DFT results

SnPd2Cu (P4/mmm)
functional: DFT-PBEsol
θ<sub>D</sub> from the mean sound velocity: 301.4 K

YBrClI (P-1)
functional: DFT-PBEsol
θ<sub>D</sub> from the mean sound velocity: 140.7 K

ordered In<sub>0.8</sub>Al<sub>0.2</sub>P<sub>0.4</sub>Sb<sub>0.6</sub> (Imm2, No. 44), cell parameters taken from In<sub>4</sub>AlAs<sub>2</sub>Sb<sub>3</sub>
functional: DFT (r2SCAN)
θ<sub>D</sub> from the mean sound velocity: 248.7 K

Hf<sub>2</sub>Mn (I4/mmm, No. 139)
functional: DFT-PBEsol
θ<sub>D</sub> from the mean sound velocity: 202.0 K

Sr<sub>3</sub>Sc<sub>2</sub>O<sub>6</sub> (I4/mmm, No. 139)
functional: DFT-PBEsol
θ<sub>D</sub> from the mean sound velocity: 458.2 K

Zn2Si2As3Sb (C2)
functional: DFT (r2SCAN)
θ<sub>D</sub> from the mean sound velocity: 353.9 K

AgCu<sub>5</sub> (P2/m, No. 10)
functional: DFT-PBEsol
θ<sub>D</sub> from the mean sound velocity: 325.4 K

NbMo6 (Fmmm)
functional: DFT-PBEsol
θ<sub>D</sub> from the mean sound velocity: 449.3 K

ScInPbI<sub>6</sub> (P312, No. 149)
functional: DFT (r2SCAN)
θ<sub>D</sub> from the mean sound velocity: 95.52 K

Sc2SbS (R-3m)
functional: DFT (r2SCAN)
θ<sub>D</sub> from the mean sound velocity: 397.7 K

CdZn5S5Se (P3m1)
functional: DFT-PBEsol
θ<sub>D</sub> from the mean sound velocity: 305.0 K

MgAg<sub>2</sub>ZrSe<sub>4</sub> (I-4, No. 82)
functional: HSE12s
θ<sub>D</sub> from the mean sound velocity: 166.9 K